Computed values

formula  case  theory  remark  result
clean IrO2(110) with adsorbed OH  molecularly adsorbed at 0.83 per nm²  r2SCAN+rVV10  the program warned about an electronic state; the thin slab distorts  q_ads (Bader, net) -0.40 e; ΔWF on adsorption 0.24 eV; size of the Hirshfeld-partitioned spin moment on the adsorbed species 0.00 Bohr magnetons
clean NiO(100) with adsorbed O3  molecularly adsorbed at 0.73 per nm²  r2SCAN+rVV10  the gap nearly closes, so it's sensitive to the cell and method; no Hubbard U  q_ads (Bader, net) -0.76 e; adsorbate-induced shift of the vacuum level 0.78 eV; size of the Hirshfeld-partitioned spin moment on the adsorbed species 0.87 Bohr magnetons
HCOOH on PF3/Mo(110) at a precoverage of 3.6 PF3/nm²  slab cell with a surface area of 1.12 nm²  rev-vdW-DF2  -  total net Bader charge summed over the adsorbate atoms -0.87 e; adsorption-induced work function shift Δφ -0.23 eV; highest-frequency harmonic mode of the adsorbate 3410 cm⁻¹
COOH on Ru(10-15) with 2.4 Me-amd nm⁻² preadsorbed  1.69 nm² cell, Me-amd: N,N'-dimethylacetamidinate  rev-vdW-DF2  -  total net Bader charge summed over the adsorbate atoms -0.50 e; adsorption-induced work function shift Δφ 0.16 eV; highest-frequency harmonic mode of the adsorbate 3384 cm⁻¹
CHCCHCHCHCC/Rh(100)  -  rev-vdW-DF2  -  total net Bader charge summed over the adsorbate atoms -0.82 e; ΔΦ_ads at an area of 1.16 nm² per adsorbate -0.66 eV; highest-frequency harmonic mode of the adsorbate 3045 cm⁻¹
Hf(NEtMe)4 adsorbed on GaN(0001), with NH2 on three in four of the top Ga atoms and NH3 on the rest  molecularly adsorbed at 0.95 per nm²  r2SCAN+rVV10  the slab has an unscreened polarization field  q_ads (Bader, net) -0.01 e; adsorbate-induced shift of the vacuum level -0.13 eV
hexafluorobutadiene adsorbed on Ge(100)-(2×1), with one Cl on each dimer atom  molecularly adsorbed at 0.78 per nm²  r2SCAN+rVV10  -  q_ads (Bader, net) 0.00 e; adsorbate-induced shift of the vacuum level -0.06 eV
Al(CH3O)(CH3) on aluminum-terminated D0₂₃-structured ZrAl3(110)  -  rev-vdW-DF2  -  total net Bader charge summed over the adsorbate atoms -0.47 e; ΔΦ_ads at an area of 1.47 nm² per adsorbate -0.27 eV; highest-frequency harmonic mode of the adsorbate 3024 cm⁻¹
CF3C(O)CC(CF3)O* on Al/Cu-terminated η2-CuAl(001), Miller indices in the b < c < a setting  -  rev-vdW-DF2  -  total net Bader charge summed over the adsorbate atoms -1.96 e; ΔΦ_ads at an area of 1.48 nm² per adsorbate 0.68 eV; highest-frequency harmonic mode of the adsorbate 1589 cm⁻¹
HfCp(NMe2)3 adsorbed on hydroxylated β-Ga2O3(010), with 5.8 terminal OH and 5.8 bridging OH per nm²  molecularly adsorbed at 0.73 per nm²  r2SCAN+rVV10  at best metastable, as a reacted form is lower in r2SCAN+rVV10  q_ads (Bader, net) 0.08 e; adsorbate-induced shift of the vacuum level -0.58 eV
Ru(EtCp)2 adsorbed on bare wurtzite ZnO(10-10)  molecularly adsorbed at 0.54 per nm²  r2SCAN+rVV10  -  q_ads (Bader, net) 0.20 e; adsorbate-induced shift of the vacuum level -0.93 eV
Si3H8 adsorbed on Si-terminated IrSi(011) (axes b < a < c) precovered with 5.1 F per nm²  1.57 nm² cell  rev-vdW-DF2  an adsorbed state may be short-lived; it may split as it lands  total net Bader charge summed over the adsorbate atoms 0.30 e; adsorption-induced work function shift Δφ -0.76 eV; highest-frequency harmonic mode of the adsorbate 2202 cm⁻¹
atomic F on Si-terminated Mo3Si(110) with 17.7 F per nm² preadsorbed  slab cell with a surface area of 1.35 nm²  rev-vdW-DF2  the surface itself rearranges; the layer rearranges into a higher form than its reference, and a lower one may exist  total net Bader charge summed over the adsorbate atoms -0.81 e; adsorption-induced work function shift Δφ 0.13 eV; highest-frequency harmonic mode of the adsorbate 511 cm⁻¹
atomically adsorbed hydrogen on I-covered RuAl(100) (Al-terminated, initial I coverage 5.6 per nm²)  slab cell with a surface area of 1.07 nm²  rev-vdW-DF2  -  total net Bader charge summed over the adsorbate atoms -0.41 e; adsorption-induced work function shift Δφ -0.03 eV; highest-frequency harmonic mode of the adsorbate 1785 cm⁻¹
GaMe3 adsorbed on hydroxylated α-Al2O3(1-102), with 4.1 terminal OH and 4.1 bridging OH per nm²  molecularly adsorbed at 0.82 per nm²  r2SCAN+rVV10  -  q_ads (Bader, net) -0.05 e; adsorbate-induced shift of the vacuum level 0.33 eV
AlH(CH3) adsorbed on the (110) face of NiAl terminated by both aluminum and nickel and already bearing 22.4 nickel adatoms per square nanometer  slab cell with a surface area of 0.94 nm²  rev-vdW-DF2  an adsorbed state may be short-lived  total net Bader charge summed over the adsorbate atoms 0.90 e; adsorption-induced work function shift Δφ -0.25 eV; highest-frequency harmonic mode of the adsorbate 3028 cm⁻¹
GaEt3 adsorbed on fluorinated anatase TiO2(101), with 5.2 terminal F and 5.2 bridging F per nm²  coverage 0.86 per nm², intact  r2SCAN+rVV10  partly dissociated, with a bond stretched by over 18%; the gap nearly closes, so it's sensitive to the cell and method  q_ads (Bader, net) 0.93 e; adsorbate-induced shift of the vacuum level -2.04 eV; size of the Hirshfeld-partitioned spin moment on the adsorbed species 1.01 Bohr magnetons
Ir(CH2CHCH2)/Ir(100)  -  rev-vdW-DF2  -  total net Bader charge summed over the adsorbate atoms -0.07 e; ΔΦ_ads at an area of 1.19 nm² per adsorbate -0.76 eV; highest-frequency harmonic mode of the adsorbate 3007 cm⁻¹
MoCl5 adsorbed on hydroxylated m-HfO2(001), 7.6 bridging OH nm⁻²  molecularly adsorbed at 0.95 per nm²  r2SCAN+rVV10  at best metastable, as a reacted form is lower in r2SCAN+rVV10  q_ads (Bader, net) -0.33 e; adsorbate-induced shift of the vacuum level 0.91 eV; size of the Hirshfeld-partitioned spin moment on the adsorbed species 0.94 Bohr magnetons
atomic H adsorbed on Co/Si-terminated CoSi(100) precovered with 5.1 P per nm²  1.56 nm² cell  rev-vdW-DF2  -  total net Bader charge summed over the adsorbate atoms -0.40 e; adsorption-induced work function shift Δφ -0.04 eV; highest-frequency harmonic mode of the adsorbate 1586 cm⁻¹
SiHCl3 on Si0.5Ge0.5(100) with Si–OH and Ge–H on every dimer, arranged on alternate sides of the row  molecularly adsorbed at 0.82 per nm²  r2SCAN+rVV10  one random arrangement of the alloy; at best metastable, as a reacted form is lower in r2SCAN+rVV10  q_ads (Bader, net) 0.00 e; adsorbate-induced shift of the vacuum level 0.21 eV
SiH3CH3 adsorbed on Si-terminated TaSi2(10-12) with 11.8 × 10¹⁴ atoms/cm² of predeposited Si  slab cell with a surface area of 1.53 nm²  rev-vdW-DF2  -  total net Bader charge summed over the adsorbate atoms -0.04 e; adsorption-induced work function shift Δφ -0.08 eV; highest-frequency harmonic mode of the adsorbate 3021 cm⁻¹
CpZr(NMe₂)₃ on bare W(110)  molecularly adsorbed at 0.88 per nm²  r2SCAN+rVV10  partly dissociated, with a bond stretched by over 18%  q_ads (Bader, net) -1.51 e
CH2CHCH on MnP-type RhSi(011) (axes b < a < c), Si termination, precovered with 6.3 Cl per nm²  slab cell with a surface area of 1.58 nm²  rev-vdW-DF2  -  total net Bader charge summed over the adsorbate atoms -0.15 e; adsorption-induced work function shift Δφ -0.21 eV; highest-frequency harmonic mode of the adsorbate 3050 cm⁻¹